{"compound": "P21/c HfO₂ with C substituting on 1.56% of anion sites, charge-balanced by O vacancies at 1.56% site concentration", "system": "relaxed lattice, Hf₃₂CO₆₂ simulation cell", "method": "r²SCAN", "remark": "not checked against measurements", "shortest cell edge in the pseudocubic setting [Å]": 5.123, "intermediate pseudocubic lattice constant [Å]": 5.181, "longest pseudocubic lattice parameter [Å]": 5.308}
{"compound": "antipolar orthorhombic (Pbca) ZrO2 with N on 3.12% of the anion sites and H on 3.12% of the anion sites", "system": "relaxed lattice, Zr₃₂O₆₀N₂H₂ simulation cell", "method": "r2SCAN+rVV10", "remark": "not checked against measurements", "shortest cell edge in the pseudocubic setting [Å]": 5.036, "intermediate pseudocubic lattice constant [Å]": 5.101, "longest pseudocubic lattice parameter [Å]": 5.256}
{"compound": "Hf₀.₅Zr₀.₅O₂ (Pca2₁)", "system": "epitaxially strained to the (011) plane of the polar phase at -2% biaxial strain, in its own lowest-energy orientation, single Hf₁₆Zr₁₆O₆₄ SQS", "method": "r²SCAN", "remark": "not checked against measurements", "shortest cell edge in the pseudocubic setting [Å]": 5.056, "intermediate pseudocubic lattice constant [Å]": 5.068, "longest pseudocubic lattice parameter [Å]": 5.161}
{"compound": "Be-doped antipolar orthorhombic Pbca Hf₀.₅Zr₀.₅O₂ with 3.12% Be on the cation sites and 1.56% charge-compensating O vacancies on the O sites", "system": "epitaxially strained to the (111) plane of the polar phase at -2% biaxial strain, in its own lowest-energy orientation, single Zr₁₆Hf₁₅BeO₆₃ SQS", "method": "r2SCAN+rVV10", "remark": "not checked against measurements", "shortest cell edge in the pseudocubic setting [Å]": 4.985, "intermediate pseudocubic lattice constant [Å]": 5.049, "longest pseudocubic lattice parameter [Å]": 5.203}